- Ti6Ni7Al16 (Fm-3m): optB88-vdW density of states N(E) averaged over approximately EF ± 0.4 eV 0.434 states/eV per atom
- Mo3S3I (R-3), selenium atom occupying an iodine lattice site (Se_I), on 1 of 4 sublattice sites: r2SCAN density of states N(E) averaged over approximately EF ± 0.4 eV 0.590 states/eV per atom
- Sr6Zn5Al (Cmmm): optB88-vdW density of states N(E) averaged over approximately EF ± 0.4 eV 0.630 states/eV per atom
- CuAgHfP2 (Cm): HSE03 density of states N(E) averaged over approximately EF ± 0.4 eV 0.084 states/eV per atom
- Sc3Au2AlZn3 (Cm): HISS+SOC density of states N(E) averaged over approximately EF ± 0.4 eV 0.334 states/eV per atom
- A15 niobium-germanium (Pm-3n): SCAN+rVV10 density of states N(E) averaged over approximately EF ± 0.4 eV 1.041 states/eV per atom
- Mg3Y3Rh2Zn (P31m), neutral oxygen in an interstitial position (O_i), supercell of 27 atoms: AM05 density of states N(E) averaged over approximately EF ± 0.4 eV 0.603 states/eV per atom
- Ca5Zn2Sb (Fmmm), neutral zinc vacancy defect (Vac_Zn) (site 1 of 2), supercell of 32 atoms: PBEsol density of states N(E) averaged over approximately EF ± 0.4 eV 0.840 states/eV per atom
- Pt2Pd4B (Fddd), neutral platinum vacancy defect (Vac_Pt), supercell of 28 atoms: HSE06 density of states N(E) averaged over approximately EF ± 0.4 eV 0.558 states/eV per atom
- Sr2FeAlO6 (P4/mmm), neutral oxygen vacancy defect (Vac_O) (next to 1 Al and 1 Fe), supercell of 40 atoms: HSE06 density of states N(E) averaged over approximately EF ± 0.4 eV 0.090 states/eV per atom, electron spin polarization in an energy window around EF 20.36 %, largest atomic spin magnetic moment 3.293 μ_B
- W2GeSi3 (P21/m): HSE03+SOC density of states N(E) averaged over approximately EF ± 0.4 eV 0.100 states/eV per atom
- CaCo2SiGe (I4mm), neutral germanium vacancy defect (Vac_Ge), supercell of 25 atoms: r2SCAN+SOC density of states N(E) averaged over approximately EF ± 0.4 eV 0.588 states/eV per atom